Computed values

rev-vdW-DF2 gives the band of the Hf-Cl stretch of Cl bonded to Hf (2 modes per cell) at the reacting site after the step O-HfCl3* + H2O2 → O-HfCl2(OOH)* + HCl (earlier: HfCl4 binds at O-H and loses Cl as HCl) on α-cristobalite SiO$_{2}$(101) with a single-silanol density of 4.9 nm⁻² (computational cell 1.6 nm² in area) (remark: not checked against measurements; the product may have lower forms; less sure, as it couples to atoms that were held) an absolute IR intensity A per cell (E-field perpendicular to the surface) of 41 km/mol.